- gas-phase reaction Mo(MeCp)(CO)(NO) + SiF(OH)(OSiH3)2 → MoH(OSiF(OSiH3)2)(MeCp)(CO)(NO), second reactant: a molecular model of a silanol beside a fluoride; surface modeled: silica: ωB97X-D3(BJ) net charge on the Mo atom in reactant 1 by Hirshfeld partitioning 0.43 e, R_H–O (reacting bond in reactant 2) 0.96 Å, H–O Mayer bond order in the second reactant (reacting bond) 0.93